Within DFT (LDA), PbGe3 (R-3m, #166) is found to have an elastic constant C33 of 113.5 GPa, an elastic constant C44 of 31.00 GPa, a Poisson's ratio (Hill average) of 0.247, a longitudinal speed of sound in a polycrystal of 3.843 km/s, a transverse speed of sound in a polycrystal of 2.227 km/s and an elastic Debye temperature of 250.1 K.

Within DFT-PBEsol, YCdRbF6 (P312, #149) is found to have an elastic constant C33 of 20.58 GPa, an elastic constant C44 of 10.43 GPa, a Poisson's ratio (Hill average) of 0.322, a longitudinal speed of sound in a polycrystal of 3.209 km/s, a transverse speed of sound in a polycrystal of 1.646 km/s and an elastic Debye temperature of 202.5 K.

Within DFT-PBEsol, ZrTe4 (P4/mcc) is found to have an elastic constant C33 of 48.21 GPa, an elastic constant C44 of 18.37 GPa, a Poisson's ratio (Hill average) of 0.190, a longitudinal speed of sound in a polycrystal of 3.079 km/s, a transverse speed of sound in a polycrystal of 1.905 km/s and an elastic Debye temperature of 201.2 K.

SrNa6F8 (R-3) was studied in DFT-PBEsol, where its elastic constant C33 equals 59.29 GPa, its elastic constant C44 equals 16.16 GPa, its Poisson's ratio (Hill average) equals 0.373, its longitudinal speed of sound in a polycrystal equals 4.485 km/s, its transverse speed of sound in a polycrystal equals 2.017 km/s and its elastic Debye temperature equals 281.0 K.

CoAlB (P4/nmm, #129) was studied in DFT-PBEsol, where its elastic constant C33 equals 369.0 GPa, its elastic constant C44 equals 128.4 GPa, its Drude plasma energy (mean over directions) equals 5.239 eV, its Drude plasma energy (in the basal plane) equals 5.378 eV, its Drude plasma energy (along c) equals 4.950 eV and its resistivity times mean free path, ρλ (mean over directions) equals 10.34 10⁻¹⁶ Ω m².

LaCu2BiO2S2 (P4mm) was studied in DFT-PBEsol, where its elastic constant C33 equals 115.2 GPa, its elastic constant C44 equals 34.88 GPa, its Poisson's ratio (Hill average) equals 0.312, its longitudinal speed of sound in a polycrystal equals 4.453 km/s, its transverse speed of sound in a polycrystal equals 2.326 km/s and its elastic Debye temperature equals 307.9 K.

Ru9MoTi2 (P-3m1, #164) was studied in DFT-PBEsol, where its elastic constant C33 equals 526.0 GPa, its elastic constant C44 equals 116.2 GPa, its Poisson's ratio (Hill average) equals 0.300, its longitudinal speed of sound in a polycrystal equals 6.516 km/s, its transverse speed of sound in a polycrystal equals 3.482 km/s and its elastic Debye temperature equals 482.9 K.

Within DFT-PBEsol, Ag4Mg2LaSr5 (I4/mmm, #139) is found to have an elastic constant C33 of 35.30 GPa, an elastic constant C44 of 20.25 GPa, a Poisson's ratio (Hill average) of 0.287, a longitudinal speed of sound in a polycrystal of 3.196 km/s, a transverse speed of sound in a polycrystal of 1.746 km/s and an elastic Debye temperature of 186.6 K.